First-principles data

## ZrCu2Zn9 [P6/mmm]
r2SCAN results
zirconium 4d density of states at the Fermi energy per eV per zirconium atom: 0.94
copper 3d density of states at the Fermi energy per eV per copper atom: 0.043
zinc 3d density of states at the Fermi energy per eV per zinc atom: 0.006

## CaMgIn2 [Fm-3m]
r2SCAN results
ε1 at 633 nm: -17
imaginary part of the dielectric constant at a wavelength of 633 nm: 8.5

## Ca3GaAl3 [C2/m]
r2SCAN results
remark: metallic, and in good metals electrons carry most of the heat
B/G ratio: 1.65
vl: 5.64 km s⁻¹
shear wave velocity: 3.26 km s⁻¹
vm: 3.62 km s⁻¹
TD: 367 K
minimum lattice thermal conductivity: 0.78 W/m-K

## NiMg2K3F9 [P-3m1, #164]
r2SCAN+U results
Curie–Weiss θ: -2.3 K

## W2CoPt [I4/mmm]
r2SCAN results
V/N: 14.3 Å³/atom

## Y3SrSe4 [Cmmm, #65]
r2SCAN+rVV10 results
T_lum (film thickness 10 nm): 85 %
bandwidth of hyperbolic dispersion: 0.00 eV
average interband ε₂ between 800 and 2500 nm: 6.9

## SnInCo [F-43m, #216]
r2SCAN results
average net Bader charge per Co atom: -0.50 e
average net Bader charge per In atom: 0.37 e
average net Bader charge per Sn atom: 0.13 e

## AgAuCl2 [C2/m]
r2SCAN+rVV10 results
hull distance: 59 meV atom⁻¹
E_coh: 2.85 eV per atom
D_calc: 6.79 g/cc
heat of formation with spin-orbit effects included: -0.437 eV per atom

## PtPd2Ca5 [I4/mcm, #140]
r2SCAN results
unscreened Drude plasma frequency ħω_p: 2.43 eV
lowest unscreened intraband plasma energy over electric-field directions: 2.27 eV
lowest bulk plasmon energy: 9.67 eV
−ε1/ε2 at 633 nm: 0.56
solar absorptance αs (opaque): 42 %
T_lum (film thickness 10 nm): 43 %

## In4Ag2RhBa [R-3m, #166]
r2SCAN results
average net Bader charge per Ba atom: 1.25 e
average net Bader charge per Rh atom: -0.82 e
average net Bader charge per Ag atom: -0.47 e
average net Bader charge per In atom: 0.13 e

## Mn5Ge2 [Ibam, #72]
r2SCAN results
manganese 3d density of states at the Fermi energy per eV per manganese atom: 0.68
germanium 4s density of states at the Fermi energy per eV per germanium atom: 0.009
germanium 4p density of states at the Fermi energy per eV per germanium atom: 0.28

## PtMo4Ta5 [P4/mmm, #123]
r2SCAN results
average net Bader charge per Ta atom: 0.75 e
average net Bader charge per Mo atom: -0.56 e
average net Bader charge per Pt atom: -1.54 e

## ordered Hf0.75Zr0.25N [Pm-3m, #221]
r2SCAN results
bulk modulus B: 278 GPa

## Hf2CP [R-3m, #166]
r2SCAN results
mean Hf Bader volume: 12.1 Å^3
mean C Bader volume: 14.9 Å^3
mean P Bader volume: 21.2 Å^3

## La2GeAs [Cmcm]
r2SCAN+rVV10 results
ε1 at 633 nm: 9.3
imaginary part of the dielectric constant at a wavelength of 633 nm: 10

## Sn4AgMg3Ba2 [P-4m2, #115]
r2SCAN results
average interband ε₂ between 800 and 2500 nm: 17

## LaTlI [P-3m1, #164]
r2SCAN+rVV10 results
NN Tl–Tl separation: 2.94 Å
first-neighbor distance r(Tl–La): 3.18 Å
first-neighbor distance r(La–I): 3.33 Å

## Mn3CdBr8 [R-3m, #166]
r2SCAN+U+rVV10 shifted to the HSE06 gap results
n∞: 1.96
ion-clamped dielectric constant: 3.82
n(589 nm): 2.00
Δn(λ → ∞): 0.044
birefringence at a wavelength of 589 nm: 0.049
Abbe value: 29

## HfMgSe3 [Cmc21, #36]
r2SCAN+rVV10 results
remark: elastically unstable
D_calc: 5.98 g/cc

## ordered La3BiTe1.5Se0.5 [C2/m, #12]
r2SCAN+rVV10 results
plasma frequency: 2.51 eV
RMS Fermi velocity: 4.39 ×10⁵ m/s
ρ0 × λ: 36.3 ×10⁻¹⁶ Ω m²
minimum unscreened plasma frequency: 2.28 eV
Drude plasma energy (maximum over directions): 2.76 eV
electrical resistivity times electron mean free path (ρ·λ) for transport along the best axis: 30.5 ×10⁻¹⁶ Ω m²

## Sc4C2PS [P-6m2, #187]
r2SCAN results
reflectance at 450 nm: 41 %
reflectance at 550 nm: 39 %
reflectance at 633 nm: 36 %
reflectance at 650 nm: 36 %

## C15H13N5O2 [Pc, #7]
r2SCAN+rVV10 shifted to the HSE06 gap results
refractive index (589 nm, 42° from c): 1.77
refractive index nb at 589 nm: 1.81
RI at 589 nm (vibration direction 25° from a): 2.12

## IrCoTe6 [R-3, #148]
r2SCAN results
lightness in the CIE L*a*b* color space: 82
CIELAB a*: -2
b*: 2
colour coordinate C* (CIELAB): 4

## ZnNi4Th2Si3 [P-4m2, #115]
r2SCAN results
number of 6d electrons per thorium atom in filled states: 3.1
occupied Th 6d band centre relative to EF: -2.89 eV
number of 5f electrons per thorium atom in filled states: 0.6
occupied Th 5f band centre relative to EF: -1.94 eV
number of 3d electrons per nickel atom in filled states: 8.9
occupied Ni 3d band centre relative to EF: -2.20 eV